HSE06 hybrid DFT predicts that Li3PS4 (Pmn21) has a computed Eg (direct) of 3.93 eV and a computed Eg (with SOC) of 3.93 eV.

HSE06 hybrid DFT predicts that LaHfTa3O11 (C2, monoclinic) has a computed Eg (direct) of 5.11 eV, a computed Eg (with SOC) of 4.86 eV and a computed smallest same-k valence-to-conduction gap with SOC of 5.02 eV.

HSE06 hybrid DFT gives Ba2Yb(BO3)2Cl (P21/m) a computed Eg (direct) of 4.69 eV.

r²SCAN+U+rVV10 gives Ni2IBr3 (P-3m1) a computed Eg (direct) of 2.10 eV and a computed Eg (with SOC) of 1.72 eV.

HSE06 hybrid DFT gives Sr2CrTaO6 (I4/m) a computed Eg (direct) of 4.24 eV and a computed Eg (with SOC) of 3.93 eV.

HSE06 hybrid DFT gives Li(N2H4)2(BH4) (Pca21) a computed Eg (direct) of 7.19 eV and a computed Eg (with SOC) of 7.14 eV.

r²SCAN+rVV10 predicts that nitronium nitrate (N2O5) has a computed Eg (direct) of 1.78 eV.

HSE06 hybrid DFT predicts that Cu2CrS4 (P-42m, tetragonal) has a computed Eg (direct) of 1.28 eV and a computed Eg (with SOC) of 1.13 eV.

HSE06 hybrid DFT gives C7H9ClN4O2 (P-1, triclinic) a computed Eg (direct) of 3.09 eV and a computed Eg (with SOC) of 3.09 eV.

HSE06 hybrid DFT gives Cs2CaMgBi2 (P-4m2, tetragonal) a computed Eg (direct) of 1.33 eV, a computed Eg (with SOC) of 0.70 eV and a computed smallest same-k valence-to-conduction gap with SOC of 0.82 eV.

HSE06 hybrid DFT predicts that Tl3Pm2ErTe6 (C2/m, monoclinic) (remark: 4f levels left out) has a computed Eg (direct) of 1.66 eV, a computed Eg (with SOC) of 0.81 eV and a computed smallest same-k valence-to-conduction gap with SOC of 1.45 eV.

HSE06 hybrid DFT gives NaAsO3NH3 (P63, hexagonal) a computed Eg (direct) of 5.98 eV and a computed Eg (with SOC) of 5.92 eV.

HSE06 hybrid DFT predicts that LiAg4Cl5 (P3m1) has a computed Eg (direct) of 2.50 eV and a computed Eg (with SOC) of 2.45 eV.

HSE06 hybrid DFT predicts that FrK2Yb(PO4)2 (P-3m1, trigonal) has a computed Eg (direct) of 4.41 eV.

HSE06 hybrid DFT predicts that C13H10Cl5NO (P-1, triclinic) has a computed Eg (direct) of 4.32 eV and a computed Eg (with SOC) of 4.31 eV.

r²SCAN+U predicts that Mg2V3O8 (C2/m) has a computed Eg (direct) of 0.98 eV.